First-principles data

* the reaction Mo((CH3)3CNH)((CH3)3CN)(NH)* → Mo((CH3)3CNH2)((CH3)3CN)N* on Mo/N-terminated β-Mo2N(001): harmonic transition-state theory on RPBE//rev-vdW-DF2 log10 k<sub>f</sub>(200 °C) in s⁻¹ -8.2, log10 k<sub>f</sub>(300 °C) in s⁻¹ -4.5, log10 k<sub>f</sub>(400 °C) in s⁻¹ -1.9, log10(k<sub>rev</sub>/s⁻¹) at 300 °C -1.4
* RhCl(CO)<sub>2</sub>* + AlI<sub>3</sub>* → AlClI<sub>3</sub>* + Rh(CO)<sub>2</sub>* step on the (110) surface of RhAl with mixed Al/Rh termination: optB88-vdW//rev-vdW-DF2 (remark: this method puts whole depositions too far uphill) reaction energy at infinite separation of the adsorbed species -0.39 eV
* amorphous InZnO_x (In/Zn = 2/1), In atom (neighbours O at 2.12, 2.15, 2.19, 2.21, 2.26 and 2.43 Å; nearest metal Zn at 3.11 Å; 5.46 Å from the defect) at an O vacancy holding one H (charge 0; as H on metal; the missing O was bonded to 4 In; nearest metals In at 2.0 Å, In at 2.2 Å, In at 2.2 Å, In at 2.7 Å and Zn at 3.6 Å): r2SCAN (remark: not checked against measurements; a learned potential made the glass; it may ionize in a larger cell; this method's Ga and In couplings were 30 to 70% too small in two measured radicals; the isotropic part lacks core polarization; this form is never the stable one in HSE06) A<sub>iso</sub>(¹¹⁵In) 109 MHz, ¹¹⁵In HFCC (smallest-magnitude principal component) 106 MHz, ¹¹⁵In hyperfine coupling tensor principal component (intermediate in magnitude) 107 MHz, largest-magnitude principal value of the ¹¹⁵In hyperfine tensor 113 MHz
* amorphous In-Ga-Zn-O (In:Ga:Zn = 5:1:6), O atom (bonded to 3 In and 1 Zn; 2.68 Å from the defect) at an O vacancy holding two H (charge +2; as one H on metal and a hydroxyl; the missing O was bonded to 1 In and 3 Zn; nearest metals Zn at 1.8 Å, In at 2.0 Å, Zn at 2.4 Å, Zn at 2.4 Å and In at 3.6 Å): LAK on r2SCAN geometries (remark: such values missed their lab check; a learned potential made the glass; includes a lasting rearrangement of the glass) ¹⁷O quadrupole coupling constant (C_Q) -1.51 MHz